{"formula": "ordered Mg₀.₅Hg₀.₅Se", "sg": "P3m1, #156", "case": "mercury antisite on the selenium site (Hg(Se)), 1b site (1/3, 2/3, 0.11)", "xc": "r2SCAN+rVV10 with HSE06 band edges", "remark": "further charges may be stable", "zero-phonon transition energy for electron capture by the q = +1 defect [eV]": 0.60, "reorganization energy for electron capture by the q = +1 defect [eV]": 0.57, "mean energy of the phonons coupled to electron capture by a center of charge +1 [meV]": 14, "Huang–Rhys factor S (lower bound, electron capture, q = +1)": 41.8, "classical electron capture barrier for charge state +1 [eV]": 0.00}
{"formula": "GeSb4S7", "sg": "P21/m", "case": "Ga on Ge's site", "xc": "r2SCAN+rVV10 with HSE06 band edges", "remark": "further charges may be stable", "ZPL energy for hole capture by the -1 charge state [eV]": 0.88, "Franck–Condon shift for hole capture at charge -1 [eV]": 0.53, "mean phonon energy of the q → q + 1 hole-capture transition with q = -1 [meV]": 16, "lower limit of the Huang-Rhys parameter for hole capture at q = -1": 34.1, "classical energy barrier for hole capture by multiphonon emission at charge -1 [eV]": 0.06}
{"formula": "barium titanate (BaTiO₃)", "sg": "C222₁, #20", "case": "barium interstitial (Baᵢ)", "xc": "r2SCAN with HSE06 band edges", "ZPL energy for hole capture by the +1 charge state [eV]": 3.13, "Franck–Condon shift for hole capture at charge +1 [eV]": 0.84, "mean phonon energy of the q → q + 1 hole-capture transition with q = +1 [meV]": 74, "lower limit of the Huang-Rhys parameter for hole capture at q = +1": 11.3, "classical energy barrier for hole capture by multiphonon emission at charge +1 [eV]": 1.57, "PL peak position for radiative hole capture by the +1 charge state [eV]": 2.29}
{"formula": "silver fluorosulfate (AgSO₃F)", "sg": "P2₁, #4", "case": "vacancy on the silver sublattice (V(Ag)), 2a (0.21, 0, 0.19)", "xc": "r2SCAN with HSE06 band edges", "remark": "further charges may be stable; Its formation energy is below zero at every Fermi level, so either the crystal takes up this defect in bulk, or a competing phase that would limit it isn't listed", "zero-phonon transition energy for electron capture by the q = 0 defect [eV]": 2.66, "reorganization energy for electron capture by the q = 0 defect [eV]": 1.19, "mean energy of the phonons coupled to electron capture by a center of charge 0 [meV]": 67, "classical electron capture barrier for charge state 0 [eV]": 0.45, "luminescence band maximum for radiative capture of an electron by the defect with charge 0 [eV]": 1.47, "full width at half maximum of the emission band at 300 K for electron capture at charge 0 [eV]": 0.72}
{"formula": "In₂Zn₃Se₆", "sg": "R3, #146", "case": "selenium antisite on the indium site (Se(In)), 3a (0, 0, 0.16)", "xc": "r2SCAN+rVV10 with HSE06 band edges", "ZPL energy for hole capture by the -1 charge state [eV]": 1.05, "Franck–Condon shift for hole capture at charge -1 [eV]": 0.34, "mean phonon energy of the q → q + 1 hole-capture transition with q = -1 [meV]": 17, "classical energy barrier for hole capture by multiphonon emission at charge -1 [eV]": 0.37, "PL peak position for radiative hole capture by the -1 charge state [eV]": 0.71, "emission FWHM at 300 K for hole capture in charge state -1 [eV]": 0.32}
{"formula": "Ga₄BaO₇", "sg": "Pmn2₁, #31", "case": "potassium incorporated on the barium sublattice (K(Ba))", "xc": "r2SCAN with HSE06 band edges", "remark": "further charges may be stable", "zero-phonon transition energy for electron capture by the q = 0 defect [eV]": 3.19, "reorganization energy for electron capture by the q = 0 defect [eV]": 1.16, "mean energy of the phonons coupled to electron capture by a center of charge 0 [meV]": 54, "Huang–Rhys factor S (lower bound, electron capture, q = 0)": 21.6, "classical electron capture barrier for charge state 0 [eV]": 0.89, "luminescence band maximum for radiative capture of an electron by the defect with charge 0 [eV]": 2.03}
{"formula": "rutile tin dioxide", "case": "boron incorporated on the tin sublattice (B(Sn))", "xc": "r2SCAN with HSE06 band edges", "zero-phonon transition energy for electron capture by the q = 0 defect [eV]": 1.26, "reorganization energy for electron capture by the q = 0 defect [eV]": 0.79, "mean energy of the phonons coupled to electron capture by a center of charge 0 [meV]": 64, "Huang–Rhys factor S (lower bound, electron capture, q = 0)": 12.4, "classical electron capture barrier for charge state 0 [eV]": 0.07}
{"formula": "BaSrO2", "sg": "R-3m", "case": "Ba on Sr's site", "xc": "r2SCAN with HSE06 band edges", "zero-phonon transition energy for electron capture by the q = +1 defect [eV]": 3.33, "reorganization energy for electron capture by the q = +1 defect [eV]": 0.39, "luminescence band maximum for radiative capture of an electron by the defect with charge +1 [eV]": 2.93, "full width at half maximum of the emission band at 300 K for electron capture at charge +1 [eV]": 0.34}
{"formula": "tetragonal lead titanate", "case": "ruthenium in an interstitial position (Ruᵢ)", "xc": "r2SCAN with HSE06 band edges", "remark": "further charges may be stable", "ZPL energy for hole capture by the 0 charge state [eV]": 1.56, "Franck–Condon shift for hole capture at charge 0 [eV]": 0.43, "mean phonon energy of the q → q + 1 hole-capture transition with q = 0 [meV]": 49, "lower limit of the Huang-Rhys parameter for hole capture at q = 0": 8.7, "classical energy barrier for hole capture by multiphonon emission at charge 0 [eV]": 0.74, "PL peak position for radiative hole capture by the 0 charge state [eV]": 1.13}
{"formula": "Na₃SiSe₄", "sg": "P2₁/c, #14", "case": "vacancy on the sodium sublattice (V(Na)), 4e Wyckoff site, (x, y, z) = (0.43, 0.61, 0.48)", "xc": "r2SCAN+rVV10 with HSE06 band edges", "remark": "further charges may be stable", "zero-phonon transition energy for electron capture by the q = 0 defect [eV]": 1.74, "reorganization energy for electron capture by the q = 0 defect [eV]": 0.51, "mean energy of the phonons coupled to electron capture by a center of charge 0 [meV]": 32, "Huang–Rhys factor S (lower bound, electron capture, q = 0)": 16.2, "classical electron capture barrier for charge state 0 [eV]": 0.73, "luminescence band maximum for radiative capture of an electron by the defect with charge 0 [eV]": 1.22}
{"formula": "C₂₁H₁₄BrClN₂", "sg": "P1̄, #2", "case": "vacancy on the bromine sublattice (V(Br))", "xc": "r2SCAN+rVV10 with HSE06 band edges", "ZPL energy for hole capture by the -1 charge state [eV]": 3.17, "Franck–Condon shift for hole capture at charge -1 [eV]": 0.61, "mean phonon energy of the q → q + 1 hole-capture transition with q = -1 [meV]": 102, "classical energy barrier for hole capture by multiphonon emission at charge -1 [eV]": 2.72, "PL peak position for radiative hole capture by the -1 charge state [eV]": 2.57, "emission FWHM at 300 K for hole capture in charge state -1 [eV]": 0.60}
{"formula": "Al₁₇O₂₁N₃", "sg": "P1, #1", "case": "iron incorporated on the aluminum sublattice (Fe(Al)), 1a (0.0, 1.0, 0.51)", "xc": "r2SCAN with HSE06 band edges", "zero-phonon transition energy for electron capture by the q = 0 defect [eV]": 3.19, "reorganization energy for electron capture by the q = 0 defect [eV]": 0.98, "mean energy of the phonons coupled to electron capture by a center of charge 0 [meV]": 88, "Huang–Rhys factor S (lower bound, electron capture, q = 0)": 11.2, "classical electron capture barrier for charge state 0 [eV]": 1.25, "luminescence band maximum for radiative capture of an electron by the defect with charge 0 [eV]": 2.21}
{"formula": "bixbyite scandium oxide", "case": "magnesium in an interstitial position (Mgᵢ)", "xc": "HSE06 hybrid DFT", "remark": "further charges may be stable", "ZPL energy for hole capture by the +1 charge state [eV]": 4.82, "Franck–Condon shift for hole capture at charge +1 [eV]": 1.03, "mean phonon energy of the q → q + 1 hole-capture transition with q = +1 [meV]": 63, "lower limit of the Huang-Rhys parameter for hole capture at q = +1": 16.3, "classical energy barrier for hole capture by multiphonon emission at charge +1 [eV]": 3.49, "PL peak position for radiative hole capture by the +1 charge state [eV]": 3.79}
{"formula": "chalcopyrite silver aluminum sulfide", "case": "sulfur interstitial (Sᵢ)", "xc": "r2SCAN with HSE06 band edges", "ZPL energy for hole capture by the -2 charge state [eV]": 2.33, "Franck–Condon shift for hole capture at charge -2 [eV]": 0.43, "PL peak position for radiative hole capture by the -2 charge state [eV]": 1.90, "emission FWHM at 300 K for hole capture in charge state -2 [eV]": 0.37}
{"formula": "BaTe", "sg": "P63/mmc", "case": "Te vacancy", "xc": "r2SCAN+rVV10 with HSE06 band edges", "remark": "further charges may be stable", "zero-phonon transition energy for electron capture by the q = +2 defect [eV]": 1.09, "reorganization energy for electron capture by the q = +2 defect [eV]": 0.38, "mean energy of the phonons coupled to electron capture by a center of charge +2 [meV]": 12, "Huang–Rhys factor S (lower bound, electron capture, q = +2)": 30.5, "classical electron capture barrier for charge state +2 [eV]": 0.34, "luminescence band maximum for radiative capture of an electron by the defect with charge +2 [eV]": 0.71}
{"formula": "InAsSe₃", "sg": "Cmc2₁, #36", "case": "selenium interstitial (Seᵢ)", "xc": "r2SCAN+rVV10 with HSE06 band edges", "ZPL energy for hole capture by the +1 charge state [eV]": 0.62, "Franck–Condon shift for hole capture at charge +1 [eV]": 0.54}
{"formula": "YBi(PO4)2", "sg": "I-4m2", "case": "O vacancy, site 8i at 0.32 0 0.1", "xc": "r2SCAN with HSE06 band edges", "remark": "further charges may be stable", "ZPL energy for hole capture by the -1 charge state [eV]": 5.00, "Franck–Condon shift for hole capture at charge -1 [eV]": 1.36, "mean phonon energy of the q → q + 1 hole-capture transition with q = -1 [meV]": 53, "lower limit of the Huang-Rhys parameter for hole capture at q = -1": 25.9, "classical energy barrier for hole capture by multiphonon emission at charge -1 [eV]": 2.44, "PL peak position for radiative hole capture by the -1 charge state [eV]": 3.64}
{"formula": "Mg2ZnN2", "sg": "I4/mmm", "case": "Cr on Mg's site", "xc": "r2SCAN with HSE06 band edges", "remark": "further charges may be stable", "zero-phonon transition energy for electron capture by the q = +3 defect [eV]": 1.07, "reorganization energy for electron capture by the q = +3 defect [eV]": 0.43, "mean energy of the phonons coupled to electron capture by a center of charge +3 [meV]": 33, "Huang–Rhys factor S (lower bound, electron capture, q = +3)": 12.9, "classical electron capture barrier for charge state +3 [eV]": 0.24, "luminescence band maximum for radiative capture of an electron by the defect with charge +3 [eV]": 0.64}
{"formula": "Pb2B2O5", "sg": "P1", "case": "interstitial O", "xc": "r2SCAN with HSE06 band edges", "remark": "further charges may be stable", "zero-phonon transition energy for electron capture by the q = -1 defect [eV]": 1.92, "reorganization energy for electron capture by the q = -1 defect [eV]": 1.10, "luminescence band maximum for radiative capture of an electron by the defect with charge -1 [eV]": 0.82, "full width at half maximum of the emission band at 300 K for electron capture at charge -1 [eV]": 0.65}
{"formula": "ordered ZnSe₀.₅S₀.₅", "sg": "R3m, #160", "case": "selenium antisite on the zinc site (Se(Zn)), 3a (0, 0, 0)", "xc": "r2SCAN with HSE06 band edges", "remark": "further charges may be stable", "ZPL energy for hole capture by the -2 charge state [eV]": 1.78, "Franck–Condon shift for hole capture at charge -2 [eV]": 0.64, "mean phonon energy of the q → q + 1 hole-capture transition with q = -2 [meV]": 17, "lower limit of the Huang-Rhys parameter for hole capture at q = -2": 37.8, "classical energy barrier for hole capture by multiphonon emission at charge -2 [eV]": 0.51, "PL peak position for radiative hole capture by the -2 charge state [eV]": 1.14}
{"formula": "BiB₂O₄F", "sg": "P3₂, #145", "case": "vacancy on the bismuth sublattice (V(Bi))", "xc": "r2SCAN with HSE06 band edges", "remark": "further charges may be stable", "zero-phonon transition energy for electron capture by the q = -2 defect [eV]": 3.64, "reorganization energy for electron capture by the q = -2 defect [eV]": 1.48, "mean energy of the phonons coupled to electron capture by a center of charge -2 [meV]": 112, "classical electron capture barrier for charge state -2 [eV]": 0.80, "luminescence band maximum for radiative capture of an electron by the defect with charge -2 [eV]": 2.17, "full width at half maximum of the emission band at 300 K for electron capture at charge -2 [eV]": 0.97}
{"formula": "chalcostibite copper antimony disulfide", "sg": "Pnma, #62", "case": "copper interstitial (Cuᵢ)", "xc": "r2SCAN+rVV10 with HSE06 band edges", "ZPL energy for hole capture by the -1 charge state [eV]": 0.95, "Franck–Condon shift for hole capture at charge -1 [eV]": 0.31, "mean phonon energy of the q → q + 1 hole-capture transition with q = -1 [meV]": 13, "lower limit of the Huang-Rhys parameter for hole capture at q = -1": 22.8, "classical energy barrier for hole capture by multiphonon emission at charge -1 [eV]": 0.34, "PL peak position for radiative hole capture by the -1 charge state [eV]": 0.64}
{"formula": "AgMg2GaTe4", "sg": "I-42m", "case": "Ag vacancy", "xc": "r2SCAN+rVV10 with HSE06 band edges", "remark": "further charges may be stable", "zero-phonon transition energy for electron capture by the q = 0 defect [eV]": 1.94}
{"formula": "cubic BaF2", "sg": "Fm-3m", "case": "K on Ba's site", "xc": "r2SCAN with HSE06 band edges", "remark": "further charges may be stable", "zero-phonon transition energy for electron capture by the q = 0 defect [eV]": 6.31, "reorganization energy for electron capture by the q = 0 defect [eV]": 2.93, "mean energy of the phonons coupled to electron capture by a center of charge 0 [meV]": 42, "Huang–Rhys factor S (lower bound, electron capture, q = 0)": 69.6, "classical electron capture barrier for charge state 0 [eV]": 0.98, "luminescence band maximum for radiative capture of an electron by the defect with charge 0 [eV]": 3.38}